| compound | symmetry | theory | result | experimental value |
|---|---|---|---|---|
| L10 PtCd | - | r2SCAN | ρ_calc 15.00 g/cm^3; energy relative to competing phases -56 meV per atom; cohesive energy per atom 3.78 eV atom⁻¹; electronic DOS g(EF) 0.26 per eV per atom | - |
| 24R-SiC | R3m | r2SCAN | ρ_calc 3.23 g/cm^3; energy relative to competing phases -294 meV per atom; cohesive energy per atom 6.44 eV atom⁻¹ | SiC (6H, P63mc): density 3210 kg/m³ (300 K); SiC (phase not stated): cohesive energy 1230 kJ/mol, or 6.374 eV per atom |
| MnSiO3 | C2/c | r2SCAN | ρ_calc 3.76 g/cm^3; energy relative to competing phases -3 meV per atom; cohesive energy per atom 5.88 eV atom⁻¹ | MnSiO3 (P-1): density 3.6 g/cm³ (293 K) |
| Zr8C3O2 | C2/m | r2SCAN | ρ_calc 6.61 g/cm^3; energy relative to competing phases 75 meV per atom; cohesive energy per atom 7.04 eV atom⁻¹; electronic DOS g(EF) 0.50 per eV per atom | - |